DFT results

the reaction MoO2Cl2(g) + CH3OH(g) → Mo(s) + HCHO(g) + O2(g) + 2 HCl(g); ωB97M(2) with measured sublimation enthalpies (remark: the same calculation in ωB97M-V missed its lab check); ΔH(298 K) of reaction 5.70 eV